1. amorphous TiSi2O6, one Ar atom: r²SCAN on r²SCAN+rVV10 geometries (remark: not checked against measurements; a learned potential made the glass; in some cells counted from a lower form of the glass) solution energy at the lowest site (from the free gas, negative if bound, median over 5 cells) -0.06 eV
2. MgSiO3 glass, one triplet O2 molecule: r²SCAN on r²SCAN+rVV10 geometries (remark: not checked against measurements; a learned potential made the glass; the search can miss sites where the gas takes an electron or reacts) solution energy at the lowest site (from the free gas, negative if bound, median over 5 cells) 0.29 eV
3. Al3O3N glass, one triplet O2 molecule: PBE0-D3(BJ) on r²SCAN+rVV10 geometries (remark: not checked against measurements; a learned potential made the glass; the search can miss sites where the gas takes an electron or reacts; in some cells the gas is partly an ion, which semilocal DFT favours, or another electronic state may be lower, or some of the gas's spin passes to the glass) solution energy at the lowest site (from the free gas, negative if bound, median over 5 cells) 1.48 eV
4. CaMgSi2O6 glass, one N2 molecule: PBE0-D3(BJ) on r²SCAN+rVV10 geometries (remark: not checked against measurements; a learned potential made the glass) solution energy at the lowest site (from the free gas, negative if bound, median over 5 cells) 0.60 eV
5. amorphous Nb2O5, one triplet O2 molecule: r²SCAN on r²SCAN+rVV10 geometries (remark: not checked against measurements; a learned potential made the glass; the search can miss sites where the gas takes an electron or reacts; in some cells counted from a lower form of the glass) solution energy at the lowest site (from the free gas, negative if bound, median over 5 cells) 0.13 eV
6. amorphous GeSe2, one HCl molecule: PBE0-D3(BJ) on r²SCAN+rVV10 geometries (remark: not checked against measurements; a learned potential made the glass; in some cells counted from a lower form of the glass) solution energy at the lowest site (from the free gas, negative if bound, median over 5 cells) -0.49 eV
7. LaAlO3 glass, one Kr atom: rev-vdW-DF2 on r²SCAN+rVV10 geometries (remark: not checked against measurements; a learned potential made the glass; in some cells the energy may include a settling of the glass, or counted from a lower form of the glass) solution energy at the lowest site (from the free gas, negative if bound, median over 5 cells) 1.18 eV
8. GeO2 glass, one He atom: r²SCAN on r²SCAN+rVV10 geometries (remark: not checked against measurements; a learned potential made the glass) solution energy at the lowest site (from the free gas, negative if bound, median over 5 cells) 0.00 eV
9. carbon-doped oxide (SiCOH) with one CH3 per Si (amorphous Si22C22O33H66 model), one NO molecule: r²SCAN on r²SCAN+rVV10 geometries (remark: not checked against measurements; the glass is a bond-switching model; the search can miss sites where the gas takes an electron or reacts) solution energy at the lowest site (from the free gas, negative if bound, median over 5 cells) -0.08 eV
10. Hf2Si2O5N2 glass, one triplet O2 molecule: rev-vdW-DF2 on r²SCAN+rVV10 geometries (remark: not checked against measurements; a learned potential made the glass; the search can miss sites where the gas takes an electron or reacts; in some cells the gas is partly an ion, which semilocal DFT favours, or some of the gas's spin passes to the glass) solution energy at the lowest site (from the free gas, negative if bound, median over 5 cells) 0.10 eV
11. amorphous ZnSnO3, one H2O molecule: r²SCAN on r²SCAN+rVV10 geometries (remark: not checked against measurements; a learned potential made the glass; for the intact gas, which may also react with the glass; in some cells the energy may include a settling of the glass, or a lower site may be missing) solution energy at the lowest site (from the free gas, negative if bound, median over 3 cells) -0.28 eV